First-principles data

| formula | space group | system | method | remark | result | experiment |
|---|---|---|---|---|---|---|
| AuGaSe2(1 0 1) surface | P4_2/m, tetragonal | 17.6 Å film | DFT (LDA) | doubtful: it includes the strain energy of another functional's geometry | surface energy σ 0.31 J m⁻² | - |
| YSeO3F | P21/c | - | SevenNet-0+D3(BJ) (machine-learned potential) | - | heat of formation -2.47 eV atom⁻¹ | - |
| Al2CrMn(1 1 0) surface | P4mm, tetragonal | 10.2 Å film | optB86b-vdW | - | work function φ 4.67 eV | - |
| ZrTiSn | I4/mmm | - | DFT-PBEsol | - | bulk modulus 117 GPa | - |
| CsSrBr3 | R3c | (11-20) surface, 12.5 Å film | DFT-PBEsol | - | electron affinity χ 2.41 eV | - |
| Bi3AsTe3 | P21/m | (010) surface, 4.3 Å film | BLYP | - | E_vac − E_VBM 4.42 eV | - |
| corundum-type In2O3 | - | Rh_In defect, 1 in 12 | TASK | doubtful | computed max. energy gap near EF 1.269 eV | undoped In2O3 (corundum (α), R-3c): optical gap 3.7 eV |
| Bi4Mg5Sr | P-3m1, trigonal | Mg_Sr^{0} defect, 40-atom cell | hybrid DFT (HSE06) | - | computed max. energy gap near EF 0.298 eV; computed energy separation between the highest filled and lowest empty states 0.298 eV | - |
| Au4Ni | I4/m, tetragonal | - | AM05 | - | volume per atom 15.9 Å³ per atom | - |
| TiMoS4 | Cm | sheet, 1 layer | BEEF-vdW | - | E_vac − E_VBM 6.53 eV | - |
| CoFeTe4 | P2/m, monoclinic | two-dimensional crystal, 1 layer | rVV10 | - | work function φ 4.97 eV | - |
| Pt2S4Te2V | C2/m, monoclinic | - | HSE06+D3(BJ) | doubtful: it includes the strain energy of another functional's geometry | heat of formation -0.52 eV atom⁻¹ | - |